hexagonal AlB2 (aluminium diboride) (P6/mmm, hexagonal), (10-11) surface, 18.3 Å film by hybrid DFT (HSE06) (remark: doubtful: it includes the strain energy of another functional's geometry) -> surface formation energy 1.6 J/m2
tetragonal Ta2Cr (I4/mmm, tetragonal), (001) surface, 4.8 Å film by MACE-MPA-0 (machine-learned potential) -> surface formation energy 2.6 J/m2
tetragonal In2GeSTe2 (I4mm, tetragonal), (110) surface, 11.8 Å film by DFT (r2SCAN) -> surface formation energy 0.1 J/m2
monoclinic Ti6N5 (C2/m, monoclinic), (110) surface, 8.5 Å film by PET-MAD-S 1.6 (machine-learned potential) -> surface formation energy 2.8 J/m2
Ta2WMn (Fm-3m), (110) surface, 8.8 Å film by DFT (LDA) (remark: doubtful: it includes the strain energy of another functional's geometry) -> surface formation energy 3.5 J/m2
orthorhombic Ti5Ni6Al (Immm, orthorhombic), (001) surface, 6.0 Å film by vdW-DF2 (remark: doubtful: it includes the strain energy of another functional's geometry) -> surface formation energy 1.4 J/m2
hexagonal WCoGe (P-62m, hexagonal), (10-10) surface, 15.6 Å film by DFT-PBEsol -> surface formation energy 2.7 J/m2
NiCu3 (P4/mmm), (110) surface, 5.3 Å film by r2SCAN+rVV10 -> surface formation energy 2.3 J/m2
Sr2SbBr (I41/amd), (101) surface, 11.6 Å film by r2SCAN+D4+SOC -> surface formation energy 0.5 J/m2
Mg4Rh2SnGe (P-6m2), (11-20) surface, 11.0 Å film by DFT-PBEsol -> surface formation energy 1.2 J/m2
monoclinic TiIrAu (C2/m, monoclinic), (100) surface, 8.7 Å film by GAM (remark: doubtful: it includes the strain energy of another functional's geometry) -> surface formation energy 1.7 J/m2
hexagonal ZrTa2NbN4 (P-6m2, hexagonal), (11-20) surface, 6.0 Å film by SevenNet-l3i5 (machine-learned potential) -> surface formation energy 1.9 J/m2
monoclinic Y2Pt6Si (C2/m, monoclinic), (100) surface, 9.3 Å film by r2SCAN+SOC (remark: doubtful: it includes the strain energy of another functional's geometry) -> surface formation energy 1.7 J/m2
CuGeO3 (P21/c), (010) surface, 6.8 Å film by r2SCAN+D3(BJ) -> surface formation energy 1.3 J/m2
LaZr2Ir2 (I4/mmm), (100) surface, 6.8 Å film by BEEF-vdW (remark: doubtful: it includes the strain energy of another functional's geometry) -> surface formation energy 1.6 J/m2
tetragonal Pt8Ge (I4/mmm, tetragonal), (001) surface, 5.9 Å film by hybrid DFT (HSE06) (remark: doubtful: it includes the strain energy of another functional's geometry) -> surface formation energy 1.9 J/m2
trigonal PdAuCuSn2 (P3m1, trigonal), (11-20) surface, 4.4 Å film by DFT (r2SCAN) -> surface formation energy 0.7 J/m2
MgSc5N6 (C2/m), (010) surface, 14.2 Å film by DFT-PBEsol -> surface formation energy 2.8 J/m2
orthorhombic Li2SrAsH (Cmcm, orthorhombic), (100) surface, 6.3 Å film by DFT-PBEsol -> surface formation energy 0.7 J/m2
rhombohedral Sc2SiS (R-3m, rhombohedral), (11-20) surface, 3.7 Å film by DFT (r2SCAN) -> surface formation energy 1.2 J/m2
orthorhombic BaCu2P4 (Fddd, orthorhombic), (010) surface, 5.0 Å film by DFT (r2SCAN) -> surface formation energy 0.7 J/m2
tetragonal HgSb2 (I4_1/amd, tetragonal), (110) surface, 4.1 Å film by hybrid DFT (HSE06) (remark: doubtful: it includes the strain energy of another functional's geometry) -> surface formation energy 0.0 J/m2
tetragonal TaPt4 (I4/m, tetragonal), (001) surface, 11.7 Å film by hybrid DFT (HSE06) (remark: doubtful: it includes the strain energy of another functional's geometry) -> surface formation energy 2.2 J/m2
tetragonal Ta4Mo (I4/mmm, tetragonal), (101) surface, 9.5 Å film by hybrid DFT (HSE06) (remark: doubtful: it includes the strain energy of another functional's geometry) -> surface formation energy 3.0 J/m2